Simulation summary

Within PET-OMAD-S (machine-learned potential), rhombohedral In4Ga3Sb7 [R3m] is found to have a volume of 32 Å³ per atom.

Within MACE-MPA-0 (machine-learned potential), rhombohedral ordered Ta1.5Nb1.5Ir [R32] is found to have a volume of 17 Å³ per atom.

Within HSE06 hybrid DFT, tetragonal Cr5Ru3 [P4/mmm] is found to have a density of states within about 0.2 eV of the Fermi level of 0.661 states/eV per atom.

Within OFR2, cubic Na3YO3 [Pm-3m] is found to have a calculated smallest direct gap of 1.687 eV.

Within DFT (PBEsol), CsAgHgSe2 [I-4m2] (remark: doubtful: the gap is so narrow that the bands may be inverted) is found to have an electron effective mass of 0.07 electron masses.

Within DFT (PBEsol), hexagonal TiMoInC [P-6m2] (remark: without LO-TO splitting) is found to have a highest zone-center phonon of 680 cm⁻¹.

Within r2SCAN meta-GGA, orthorhombic GeTa3C3Sn [Amm2] is found to have a lowest optical phonon at the zone centre (negative if imaginary) of 75.97 cm⁻¹.

Within LAK, orthorhombic YScIn2N4 [Pmm2] (-2% uniaxial strain along [001]) is found to have a calculated smallest direct gap of 2.538 eV.

rhombohedral La2Ir3Ge [R-3m] was studied in PET-OMat-S (machine-learned potential), where its bulk modulus equals 146 GPa.

Within rev-vdW-DF2, trigonal HfSSe [P3m1] (-1.5% biaxial strain in the (0001) plane) is found to have a calculated band gap of 0.4 eV.

Within r2SCAN-L, LaRu2In2C [P4/mmm] (remark: doubtful: it includes the strain energy of another functional's geometry) is found to have a formation energy of -0.2 eV per atom.

Within r2SCAN meta-GGA, YAl2B2N5 [Imm2] is found to have a hole mass (harmonic mean over directions) of 1.563 m_e.

monoclinic ZnSc2SeS3 [Cm] was studied in r2SCAN meta-GGA, where its volume equals 26 Å³ per atom.

tetragonal Hf2Sn [I4/mmm] was studied in HSE06 hybrid DFT, where its lowest optical phonon at the zone centre (negative if imaginary) equals 143.8 cm⁻¹.

Within DFT (PBEsol), CoB [P63/mmc] (on the lattice of IrB) is found to have a resistivity times mean free path, ρλ (mean over directions) of 17.13 10⁻¹⁶ Ω m², a resistivity times mean free path, ρλ (in the basal plane) of 22.22 10⁻¹⁶ Ω m² and a resistivity times mean free path, ρλ (along c) of 11.76 10⁻¹⁶ Ω m².

trigonal ScSnIO6 [P312] was studied in DFT-LDA, where its calculated smallest direct gap equals 1.299 eV.